DFT results

Formula & Space group & Case & Functional & Remark & A({111})/A$_{total}$ from the Wulff construction [%] \\
\hline
AlGaO$_{12}$W$_3$ & P2$_1$3 & face: (1 1 1) & r²SCAN & with most of the surface rearranged & 0.0 \\